DFT results

reaction Rh(CH2CHCHCH2)(Cp)* + O* → Rh(CH2CHCHCH2)* + cyclo[CH(O)CHCHCHCH]* on Rh(211) precovered with 7.9 O per nm², in-plane cell area 1.78 nm²; RPBE//rev-vdW-DF2 (remark: the layer rearranges into a higher form than its reference, and a lower one may exist; the surface itself rearranges; only an estimate, as no saddle converged); activation energy relative to the separately adsorbed reactants 4.11 eV
reaction Ir(CH2CHCHCH2)(Cp)* + O* → Ir(CH2CHCCH2)(Cp)* + OH* on Ir(211); r2SCAN+rVV10//rev-vdW-DF2 (remark: the same calculation in rev-vdW-DF2 missed its lab check; the barrier may be far too high, as the path may not begin at the reactant's lowest pose); activation energy relative to the separately adsorbed reactants 1.83 eV